LDA gives tetragonal Li₂MgGeTe₄ [I4̄, tetragonal] a C33 of 38.25 GPa, a C44 of 12.13 GPa, a Poisson's ratio (Voigt–Reuss–Hill average) of 0.362, a speed of sound (longitudinal, polycrystalline) of 3.095 km s⁻¹, a polycrystalline shear wave velocity of 1.439 km s⁻¹ and a θD from elastic constants of 155.6 K.
mTASK predicts that BaSiF6 [Fm-3m] has an average electron effective mass of 2.20 m0.